amorphous In-Zn oxide (In:Zn = 1:3), O atom (bonded to 1 In and 3 Zn; 2.72 Å from the defect) at an O vacancy (charge +2; the missing O was bonded to 1 In and 3 Zn; nearest metals Zn at 2.1 Å, In at 2.2 Å, Zn at 2.3 Å, Zn at 2.4 Å and In at 3.4 Å) by LAK on r²SCAN geometries (remark: such values missed their lab check; a learned potential made the glass; includes a lasting rearrangement of the glass) -> ¹⁷O quadrupole coupling constant (C_Q) 3.40 MHz
amorphous In-Ga-Zn oxide (In:Ga:Zn = 3:1:2), O atom (bonded to 1 In, 1 Ga and 2 Zn at 1.93 to 2.25 Å), defect-free, quenched sample 6 by HSE06 on r²SCAN geometries (remark: such values missed their lab check; a learned potential made the glass) -> ¹⁷O quadrupole coupling constant (C_Q) 1.65 MHz
amorphous In-Ga-Zn-O (In:Ga:Zn = 1:3:2), O atom (bonded to 1 In, 1 Ga and 1 Zn; 3.84 Å from the defect) at interstitial H (charge -1; as H on metal; nearest metals In at 1.8 Å, Zn at 2.2 Å, Zn at 2.9 Å, Zn at 2.9 Å and Ga at 3.1 Å) by HSE06 on r²SCAN geometries (remark: such values missed their lab check; a learned potential made the glass; usually not the lowest form at this charge; includes a lasting rearrangement of the glass) -> ¹⁷O quadrupole coupling constant (C_Q) 4.41 MHz
underdense amorphous InGaZnO4 of density 5.53 g/cm³, O atom (bonded to 1 In, 2 Ga and 1 Zn; 3.12 Å from the defect) at interstitial H (charge -1; as H on metal; nearest metals In at 1.9 Å, In at 2.0 Å, Zn at 2.2 Å, Ga at 3.2 Å and Zn at 3.3 Å) by LAK on r²SCAN geometries (remark: such values missed their lab check; a learned potential made the glass; usually not the lowest form at this charge) -> ¹⁷O quadrupole coupling constant (C_Q) 2.20 MHz
amorphous In-Ga-Zn-O (In:Ga:Zn = 4:1:1), O atom (bonded to 2 In and 2 Zn; to 3 In without the defect; 3.58 Å from the defect) at interstitial H (charge +1; as a hydroxyl; nearest metals Zn at 2.2 Å, Zn at 2.3 Å, In at 2.7 Å, In at 2.7 Å and In at 2.8 Å) by LAK on r²SCAN geometries (remark: such values missed their lab check; a learned potential made the glass; includes a lasting rearrangement of the glass; the sign means little, as η is near 1) -> ¹⁷O quadrupole coupling constant (C_Q) -3.09 MHz
amorphous In-Ga-Zn oxide (In:Ga:Zn = 1:1:2), O atom (bonded to 2 Ga and 1 Zn; 3.39 Å from the defect) at an O vacancy (charge +2; the missing O was bonded to 1 In, 1 Ga and 2 Zn; nearest metals Zn at 2.4 Å, In at 2.5 Å, Zn at 2.7 Å, Zn at 2.9 Å and Ga at 3.0 Å) by r²SCAN (remark: such values missed their lab check; a learned potential made the glass; includes a lasting rearrangement of the glass) -> ¹⁷O quadrupole coupling constant (C_Q) 5.13 MHz, asymmetry parameter of the nuclear quadrupole interaction 0.12
amorphous In-Ga-Zn-O (In:Ga:Zn = 2:2:1), O atom (bonded to 1 In and 2 Ga; 2.99 Å from the defect) at interstitial H (charge -1; as a hydroxyl; nearest metals In at 2.6 Å, In at 2.8 Å, In at 2.9 Å, Ga at 3.0 Å and In at 3.1 Å) by LAK on r²SCAN geometries (remark: such values missed their lab check; a learned potential made the glass; the structure isn't a minimum in HSE06; metals trap two of the electrons, and in HSE06 such forms are almost never as stable as charge +1; includes a lasting rearrangement of the glass) -> ¹⁷O quadrupole coupling constant (C_Q) 4.94 MHz
amorphous In-Ga-Zn-O (In:Ga:Zn = 1:3:6), O atom (bonded to 2 Ga and 1 Zn; 3.40 Å from the defect) at an O vacancy holding one H (charge -1; as H on metal; the missing O was bonded to 1 Ga and 3 Zn; nearest metals Zn at 1.4 Å, Zn at 1.4 Å, Zn at 1.6 Å, Zn at 3.4 Å and Zn at 3.4 Å) by LAK on r²SCAN geometries (remark: such values missed their lab check; a learned potential made the glass; metals trap two of the electrons, and in HSE06 such forms are almost never as stable as charge +1) -> ¹⁷O quadrupole coupling constant (C_Q) 4.78 MHz